DFT results

crystal; space group; system; functional; result
wurtzite indium(III) antimonide; -; Zr substituting for In (ZrIn); r2SCAN+rVV10 with HSE06 band edges; "(0/+1) CTL above the VBM 0.37 eV; (0/+1) CTL below the CBM 0.00 eV"
orthorhombic silicon disulfide; Ibam; H interstitial defect (H_i); r2SCAN+rVV10 with HSE06 band edges; "(-1/+1) CTL above the VBM 2.21 eV; (-1/+1) CTL below the CBM 1.64 eV"
MgCdSe2; P3m1; N on Se's site, site 1b at 1/3 2/3 0.11; HSE; "(+2/+3) CTL above the VBM 0.18 eV; (+2/+3) CTL below the CBM 2.18 eV; (-1/0) CTL above the VBM 0.48 eV; (-1/0) CTL below the CBM 1.88 eV"
m-zirconium oxide; -; Sb substituting for Zr (SbZr); HSE; "(-1/+1) CTL above the VBM 3.17 eV; (-1/+1) CTL below the CBM 2.08 eV"